Computed values

## monoclinic AgMn5Cl12 (C2/m)
r²SCAN+U+rVV10 results
average spin moment per Ag atom including induced moments: 1 μB

## tetragonal Ba3InS4Cl (I4/mcm)
r²SCAN+rVV10 results
avg. Bader vol. (Ba): 26.0 Å3
avg. Bader vol. (In): 17.6 Å3
avg. Bader vol. (S): 31.7 Å3
avg. Bader vol. (Cl): 28.4 Å3

## orthorhombic RhPdB (Fdd2)
DFT-r2SCAN results
Rh–B nearest-neighbor distance: 2.09 angstrom
Pd–B nearest-neighbor distance: 2.21 angstrom

## hexagonal Y3CrAl3Sn2 (P-62m)
DFT-r2SCAN results
main component V_zz of the EFG tensor at Y: -2.28 ×10²¹ V/m²
EFG asymmetry parameter η at the Y site: 0.67
main component V_zz of the EFG tensor at Cr: -2.43 ×10²¹ V/m²
EFG asymmetry parameter η at the Cr site: 0.00
abs(C_Q) for Cr: 8.80 MHz
frequency of the uppermost Cr NQR line: 4.40 MHz

## orthorhombic Na2HgOBr2 (Cmcm)
r²SCAN+rVV10 results
avg. Bader vol. (Na): 10.1 Å3
avg. Bader vol. (Hg): 23.7 Å3
avg. Bader vol. (O): 17.1 Å3
avg. Bader vol. (Br): 45.7 Å3

## tetragonal Fr2AgNiF6 (I4/mmm)
r²SCAN+U shifted to the HSE06 gap results
theoretical absorption onset energy minus bandgap: 0.12 eV
direct absorption edge (α = 10 μm⁻¹): 1.97 eV
limiting efficiency of a 0.5-micrometre-thick solar cell based on the direct absorption spectrum: 23.2 %

## monoclinic Ba4PdPtCl2 (P2/m)
r²SCAN+rVV10 results
heat of formation: -1.50 eV atom⁻¹

## cubic LaCu4Ag (F-43m)
DFT-r2SCAN results
spectral position of the reflectivity minimum: 460 nm
dip reflectance: 47 %

## monoclinic WMoNi2 (Pm)
DFT-r2SCAN results
imaginary part of the interband dielectric function at 3 eV: 25
imaginary part of the interband dielectric function at 5 eV: 13

## tetragonal LaRh2Ga2 (P4/nmm)
DFT-r2SCAN results
imaginary part of the interband dielectric function at 0.5 eV: 57
imaginary part of the interband dielectric function at 0.75 eV: 49
imaginary part of the interband dielectric function at 1 eV: 41
imaginary part of the interband dielectric function at 1.25 eV: 34
imaginary part of the interband dielectric function at 1.5 eV: 24
imaginary part of the interband dielectric function at 2 eV: 19

## Ca2FeSbO6 (I4/m)
r²SCAN+U results
energy above the ground-state hull: 38 meV atom⁻¹
ρ: 5.00 g/cm^3
SOC-corrected formation energy: -2.430 eV atom⁻¹

## hexagonal MgFe2 (P63/mmc)
DFT-r2SCAN results
avg. Bader charge (Mg): 1.55 e
avg. Bader charge (Fe): -0.78 e